Computed values

Ti6CO2 [P-31m] | r²SCAN | volume: 12.4 Å³/atom
Au2S3Si [#64] | r²SCAN+rVV10 | energy of formation: -0.32 eV/atom